DFT results

C13H12O2S2 (P2_1, No. 4) / r2SCAN+rVV10 / splitting of the top two valence bands: 0.00 eV
GeRuS (Pmn2_1, No. 31) / r2SCAN meta-GGA / m*_DOS (electrons): 1.5 m_0 / conduction-band effective DOS at room temperature: 4.6e+19 cm⁻³ / energy separation to the next conduction band: 0.37 eV / effective mass of holes: 1.1 m_0 / hole DOS mass m_dh: 3.3 m_0 / N_v at room temperature: 1.5e+20 cm⁻³
ScSe (Cmcm) / r2SCAN+rVV10 (remark: elastically unstable) / elastic tensor component C44: 18.4 GPa / elastic tensor component C55: 92.0 GPa / elastic tensor component C66: -13.3 GPa
Br11Nb4Rb (Pmma, No. 51) / r2SCAN+rVV10 / rubidium 4p occupation number per atom: 6.0 / centre of gravity of the occupied Rb 4p states with respect to the top of the valence band: -11.70 eV / niobium 4d occupation number per atom: 4.0 / centre of gravity of the occupied Nb 4d states with respect to the top of the valence band: -2.81 eV / bromine 4p occupation number per atom: 5.3 / centre of gravity of the occupied Br 4p states with respect to the top of the valence band: -4.22 eV
Bi2CuS5Sb (Cmc2_1, No. 36) / r2SCAN shifted to the HSE06 gap / refractive index at 589 nm for light polarized along a: 4.98 / refractive index for 589 nm light polarised parallel to the b-axis: 4.18 / n_c(589 nm): 4.13
ScMg3Zr3 (P63/m) / r2SCAN meta-GGA / E_f: 0.04 eV atom⁻¹
In3Pt2Sr2 (C2/m, No. 12) / r2SCAN meta-GGA / V_zz(Sr): -7.40 ×10²¹ V/m² / quadrupole asymmetry parameter for strontium: 0.47 / modulus of the strontium nuclear quadrupole coupling e²Qq/h: 54.6 MHz / highest nuclear quadrupole resonance frequency of strontium: 8.94 MHz
Fr2RhO3 (Cmcm) / HSE06 hybrid DFT / largest magnitude of the magnetisation integrated over one Rh-centred atomic sphere: 0.44 μ_B / largest magnitude of the magnetisation integrated over one O-centred atomic sphere: 0.20 μ_B
Ba2InO6Sc (Fm-3m, No. 225) / r2SCAN meta-GGA / real part of the relative permittivity at 633 nm: -0.45 / absorptive part ε_2 of the complex permittivity for 633 nm light: 0.53
CdFeNpO6 (P4_2nm, No. 102) / r2SCAN+U / V_zz(Cd): 4.86 ×10²¹ V/m² / quadrupole asymmetry parameter for cadmium: 0.57 / V_zz(Fe): 0.90 ×10²¹ V/m² / quadrupole asymmetry parameter for iron: 0.75
Al4Ca2CoGe2 (I4/mmm, No. 139) / r2SCAN meta-GGA / V_zz(Ca): 1.06 ×10²¹ V/m² / quadrupole asymmetry parameter for calcium: 0.00 / modulus of the calcium nuclear quadrupole coupling e²Qq/h: 1.05 MHz / highest nuclear quadrupole resonance frequency of calcium: 0.224 MHz / V_zz(Co): -0.95 ×10²¹ V/m² / quadrupole asymmetry parameter for cobalt: 0.00
Ti5WC5 (C2/m) / r2SCAN meta-GGA / width of the photon-energy range with hyperbolic dispersion: 0.00 eV / average interband dielectric loss factor ε″ over the 800–2500 nm band: 33
CaMg2P2 (P-3m1) / r2SCAN shifted to the HSE06 gap / ordinary index n_o at 589 nm (E ⊥ c): 2.84 / n_c(589 nm): 2.91
BaBi5 (Immm, No. 71) / r2SCAN+rVV10 / spectral reflectance R(λ) at 450 nm: 65 % / spectral reflectance R(λ) at 550 nm: 69 % / spectral reflectance R(λ) at 633 nm: 68 % / spectral reflectance R(λ) at 650 nm: 68 %
Ca2CrO6Ta (I4/m, No. 87) / r2SCAN+U / m_h* (ab plane): 3.6 m_0
Ba2KP5 (Cmc2_1, No. 36) / HSE06 hybrid DFT / calculated E_g (direct): 1.40 eV / calculated band gap with SOC: 1.15 eV